Simulation summary

* Ca2ZnAl6 (C2/m): LDA DOS within ~0.2 eV of EF 0.372 states/eV per atom
* CuMoTi (P4/nmm): r2SCAN DOS within ~0.2 eV of EF 0.482 states/eV per atom, direction-averaged ωp 4.604 eV, unscreened plasma energy in the basal plane 4.930 eV, Drude ħω_p (c-axis component) 3.872 eV, directionally averaged resistivity–mean free path product 11.64 10⁻¹⁶ Ω m², resistivity–mean free path product in the basal plane 10.25 10⁻¹⁶ Ω m²
* Au3Ta2 (P4/nmm): vdW-DF2 DOS within ~0.2 eV of EF 0.789 states/eV per atom
* NiRuSc2 (Fm-3m): WC DOS within ~0.2 eV of EF 0.436 states/eV per atom, average Fermi velocity 4.330 10⁵ m/s, G_Hill 59.35 GPa, Hill-averaged Young's modulus 155.9 GPa, c11 215.1 GPa, c12 101.8 GPa